Simulation summary

Q: What does r2SCAN+rVV10 give for rhombohedral Al1 Ge1 Se1 (space group R-3m)?
A: The Wulff shape elongation is 1, the flatness of the equilibrium crystal habit is 6.61, the area fraction of the dominant facet family in the Wulff shape is 79 %, the average surface energy of the equilibrium crystal shape is 0.28 J/m2, the formation energy of a 5-nanometer particle is -0.482 eV per atom and the Wadell sphericity of the Wulff polyhedron is 0.54.

Task: estimate the r2SCAN+rVV10 result for monoclinic Cu2 Te3 Ti1 (space group C2/m).
Answer: Wulff shape elongation 1.12, flatness of the equilibrium crystal habit 1.868, area fraction of the dominant facet family in the Wulff shape 43 %, average surface energy of the equilibrium crystal shape 0.45 J/m2, formation energy of a 5-nanometer particle -0.390 eV per atom and Wadell sphericity of the Wulff polyhedron 0.83

Task: estimate the r2SCAN+rVV10 result for cubic Al4 As3 Sb1 (space group P-43m).
Answer: Wulff shape elongation 1, flatness of the equilibrium crystal habit 1, area fraction of the dominant facet family in the Wulff shape 99 %, average surface energy of the equilibrium crystal shape 0.879 J/m2, formation energy of a 5-nanometer particle -0.309 eV per atom and Wadell sphericity of the Wulff polyhedron 0.91

Q: What does r2SCAN+rVV10 give for trigonal Al1 Ca2 Zn6 (space group P-3m1)?
A: The Wulff shape elongation is 1.18, the flatness of the equilibrium crystal habit is 1, the area fraction of the dominant facet family in the Wulff shape is 37 %, the average surface energy of the equilibrium crystal shape is 1.02 J/m2, the formation energy of a 5-nanometer particle is -0.102 eV per atom and the Wadell sphericity of the Wulff polyhedron is 0.95.

Q: What does DFT-r2SCAN give for Ti2Cd (space group I4/mmm)?
A: The Wulff shape elongation is 1, the flatness of the equilibrium crystal habit is 1.14, the area fraction of the dominant facet family in the Wulff shape is 41 %, the average surface energy of the equilibrium crystal shape is 1.766 J/m2, the formation energy of a 5-nanometer particle is 0.167 eV per atom and the Wadell sphericity of the Wulff polyhedron is 0.95.

Q: What does DFT-r2SCAN give for tetragonal Ba1 Nb7 O9 (space group P4/mmm)?
A: The Wulff shape elongation is 1, the flatness of the equilibrium crystal habit is 1.36, the area fraction of the dominant facet family in the Wulff shape is 52 %, the average surface energy of the equilibrium crystal shape is 1.38 J/m2 and the formation energy of a 5-nanometer particle is -2.354 eV per atom.

Task: estimate the DFT-r2SCAN result for orthorhombic CaTiO3.
Answer: Wulff shape elongation 1, flatness of the equilibrium crystal habit 1, area fraction of the dominant facet family in the Wulff shape 46 %, average surface energy of the equilibrium crystal shape 1.18 J/m2, formation energy of a 5-nanometer particle -3.342 eV per atom and Wadell sphericity of the Wulff polyhedron 0.94

Q: What does r2SCAN+rVV10 give for CsGaS2-mC16 (space group C2/c)?
A: The Wulff shape elongation is 2.67, the flatness of the equilibrium crystal habit is 1.14, the area fraction of the dominant facet family in the Wulff shape is 38 %, the average surface energy of the equilibrium crystal shape is 0.26 J/m2, the formation energy of a 5-nanometer particle is -1.185 eV per atom and the Wadell sphericity of the Wulff polyhedron is 0.81.

Q: What does DFT-r2SCAN give for clinopyroxene MgGeO3 (space group C2/c)?
A: The Wulff shape elongation is 1.19, the flatness of the equilibrium crystal habit is 1.19, the area fraction of the dominant facet family in the Wulff shape is 44 %, the average surface energy of the equilibrium crystal shape is 1.15 J/m2, the formation energy of a 5-nanometer particle is -2.244 eV per atom and the Wadell sphericity of the Wulff polyhedron is 0.898.

Q: What does r2SCAN+rVV10 give for rhombohedral Mg1 Y3 Zn4 (space group R-3m)?
A: The Wulff shape elongation is 1, the flatness of the equilibrium crystal habit is 1.043, the average surface energy of the equilibrium crystal shape is 1.34 J/m2, the formation energy of a 5-nanometer particle is -0.125 eV per atom and the Wadell sphericity of the Wulff polyhedron is 0.97.

Q: What does r2SCAN+rVV10 give for tetragonal As4 Cd1 In2 Sn1 (space group I-42m)?
A: The Wulff shape elongation is 1.01, the flatness of the equilibrium crystal habit is 1, the average surface energy of the equilibrium crystal shape is 0.72 J/m2, the formation energy of a 5-nanometer particle is -0.110 eV per atom, the Wadell sphericity of the Wulff polyhedron is 0.94 and the area fraction of {001} facets in the Wulff shape is 0.6 %.

Q: What does DFT-r2SCAN give for Bi2Ru2O7 (space group Fd-3m)?
A: The Wulff shape elongation is 1, the flatness of the equilibrium crystal habit is 1, the average surface energy of the equilibrium crystal shape is 0.95 J/m2, the formation energy of a 5-nanometer particle is -1.133 eV per atom and the Wadell sphericity of the Wulff polyhedron is 0.96.